Computed values

Formula	Space group	Case	Method	Remark	Result
PdNi3Si4	Pm	-	DFT-r2SCAN	-	density of states within about 0.2 eV of the Fermi level 0.296 states/eV per atom
CaPbO3 (calcium lead oxide)	Pm-3m	-	DFT-PBE	doubtful	density of states within about 0.2 eV of the Fermi level 0.104 states/eV per atom
WReS4	-	sheet	DFT-PBE	-	density of states within about 0.2 eV of the Fermi level 0.537 states/eV per atom
rock-salt HfN	Fm-3m	under biaxial strain of +1.5% in the (001) plane, other dimensions fixed	WC	-	density of states within about 0.2 eV of the Fermi level 0.303 states/eV per atom; mean Fermi velocity 10.85 10⁵ m/s
Ag-Bi compound AgBi2	R-3m	-	DFT-PBE	-	density of states within about 0.2 eV of the Fermi level 0.485 states/eV per atom; Drude plasma energy (mean over directions) 7.824 eV; Drude plasma energy (in the basal plane) 8.461 eV; Drude plasma energy (along c) 6.364 eV; resistivity times mean free path, ρλ (mean over directions) 9.409 10⁻¹⁶ Ω m²; resistivity times mean free path, ρλ (in the basal plane) 8.259 10⁻¹⁶ Ω m²
Co-Pt-Pd compound Co2PtPd	Pmmm	-	DFT-PBE	-	density of states within about 0.2 eV of the Fermi level 1.115 states/eV per atom; mean Fermi velocity 3.210 10⁵ m/s; spin polarisation near the Fermi level -67.74 %; largest spin moment on one atom 1.864 μB
Cd2LiGe (cadmium lithium germanide)	F-43m	-	DFT-r2SCAN	-	density of states within about 0.2 eV of the Fermi level 0.356 states/eV per atom; mean Fermi velocity 9.926 10⁵ m/s
Co-Ni-Pt compound Co3NiPt4	Im-3m	-	LDA (VWN)	-	density of states within about 0.2 eV of the Fermi level 1.926 states/eV per atom; spin polarisation near the Fermi level -78.96 %; largest spin moment on one atom 1.958 μB